Q: What does LAK ΔSCF on r²SCAN geometries give for an added Si atom (bonded to 4 O at 1.60 to 1.68 Å; 3.0 Å into the amorphous HfO2 from the electrode's outer plane) at Si on Hf's site (3.0 Å into the amorphous HfO2 from the electrode's outer plane) in a stack of amorphous HfO2 between TaN(001) electrodes with 4.8 more O per nm² (remark: atoms' shifts narrowly missed their lab check; one small model of the interface; the stack has a lower, rebuilt form; includes a wider rearrangement of the stack; the oxide's binding energies are probably too high)?
A: The core-level Si 2p binding energy (from the Fermi level, calibrated to one measured line) is 103.24 eV.